GeV$_4$Te$_8$ in F-43m, #216, (311) face | r²SCAN | surface energy 0.37 J/m2
Y$_{15}$MnO$_{16}$(O$_2$)$_8$ in Cm, #8, (010) face | r²SCAN | surface energy 1.19 J/m2
AgAsSe in Pnma, #62 | r²SCAN | energy of the cheapest swap of two unlike atoms 1.78 eV
Y$_6$UO$_{12}$ in R-3, #148 | r²SCAN | shear modulus 63 GPa | Young's modulus 165 GPa